First-principles data

We ran r²SCAN+rVV10 on KSb₂ [C2/m, no. 12] (at 300 K) and found that its phonon thermal conductivity along the a axis is 0.78 W/m-K, its lattice thermal conductivity along [010] is 1.8 W/m-K and its lattice thermal conductivity κl in the c direction is 0.73 W/m-K.
We ran r²SCAN + spin-orbit coupling on electrons in Tc2P3 [C2/m] (remark: The undoped crystal's own electrons and holes change the coefficient by 10 μV/K or more up to 10²¹ per cm³ at 300 K, up to 10²¹ at 600 K and up to 10²¹ at 900 K, and the second set's often at heavier doping and lower temperature too. Those values, of which some even have their sign reversed, hang on the overlap, and on giving electrons and holes the same relaxation time. r2SCAN can close a real gap. HSE06 gives these bands no gap) and found that its Seebeck coefficient (1e+18 cm⁻³ doping, 900 K) is 6 uV/K, its Seebeck coefficient (1e+19 cm⁻³ doping, 900 K) is 6 uV/K, its Seebeck coefficient (1e+20 cm⁻³ doping, 900 K) is 6 uV/K and its Seebeck coefficient (1e+21 cm⁻³ doping, 900 K) is 4 uV/K.
When Rb₇NaSi₈ [Pa-3, no. 205] (at 300 K) is calculated with DFT-r2SCAN, the median mean free path of heat-carrying phonons is 16 nm, the median heat-carrier speed is 1.6 km s⁻¹ and the median lifetime of heat-carrying phonons is 7.9 ps.
We ran r²SCAN+U on Zn₂FeCr₃O₈ [R-3m, no. 166] (at 600 K) and found that its median mean free path of heat-carrying phonons is 94 nm, its median heat-carrier speed is 3.8 km s⁻¹ and its median lifetime of heat-carrying phonons is 19 ps.
We ran DFT-r2SCAN on open-framework silicon (Si24) and found that its average self-force constant of Si is 219 N/m.
We ran r²SCAN + spin-orbit coupling on p-type transport in cubic double perovskite lead magnesium tungstate and found that its peak relaxation-time-normalized power factor at 300 K with S at least 100 μV K⁻¹ in absolute value is 9.8 ×10¹⁰ W/(m K² s).
When p-type transport in Sc₆MoO₁₂ [R-3, no. 148] is calculated with HSE06 + spin-orbit coupling, the Seebeck coefficient (1e+18 cm⁻³ doping, 900 K) is 828 uV/K, the Seebeck coefficient (1e+19 cm⁻³ doping, 900 K) is 630 uV/K, the Seebeck coefficient (1e+20 cm⁻³ doping, 900 K) is 432 uV/K and the Seebeck coefficient (1e+21 cm⁻³ doping, 900 K) is 239 uV/K.
When YbHCl [P4/nmm] is calculated with DFT-r2SCAN, the specific heat at constant volume at 298 K is 0.254 J/(g K).
When SrHfF₆ [P2₁/c, no. 14] is calculated with DFT-r2SCAN, the electron–LO-phonon coupling constant αe is 5.15, the electron polaron binding energy Ep is 229 meV, the electron polaron effective mass is 2.8 m_0 and the average LO phonon energy is 41 meV.
When p-type transport in MgMoO₄·H₂O [P-1, no. 2] is calculated with r²SCAN + spin-orbit coupling (remark: The holes are so heavy that they may hop rather than move in bands, which the calculation assumes), the Seebeck coefficient (1e+18 cm⁻³ doping, 300 K) is 791 uV/K, the Seebeck coefficient (1e+19 cm⁻³ doping, 300 K) is 593 uV/K, the Seebeck coefficient (1e+20 cm⁻³ doping, 300 K) is 395 uV/K and the Seebeck coefficient (1e+21 cm⁻³ doping, 300 K) is 199 uV/K.
We ran r²SCAN + spin-orbit coupling on samarium nitride (SmN) [Fm-3m, no. 225] (remark: The undoped crystal's own electrons and holes change the coefficient by 10 μV/K or more up to 10¹⁹ per cm³ at 300 K, up to 10²⁰ at 600 K and up to 10²⁰ at 900 K, and the second set's often at heavier doping and lower temperature too. Those values, of which some even have their sign reversed, hang on the gap, and on giving electrons and holes the same relaxation time. r2SCAN usually makes a gap too narrow. In the DFT code and without spin-orbit coupling, HSE06 gives these bands a gap of 0.65 eV) and found that its intrinsic σ/τ at 300 K is 0.16 ×10¹⁸ per Ω m s, its intrinsic σ/τ at 600 K is 2.1 ×10¹⁸ per Ω m s and its intrinsic σ/τ at 900 K is 6.5 ×10¹⁸ per Ω m s.
When p-type transport in indium oxyfluoride (InOF) [Fddd, no. 70] is calculated with r²SCAN + spin-orbit coupling, the Seebeck coefficient (1e+18 cm⁻³ doping, 900 K) is 769 uV/K, the Seebeck coefficient (1e+19 cm⁻³ doping, 900 K) is 571 uV/K, the Seebeck coefficient (1e+20 cm⁻³ doping, 900 K) is 377 uV/K and the Seebeck coefficient (1e+21 cm⁻³ doping, 900 K) is 202 uV/K.